Calculated properties

At the r²SCAN+rVV10 level, tetragonal K2HgSnS4(110) surface (space group I-42m, no. 121) shows a surface energy of 0.33 J/m2.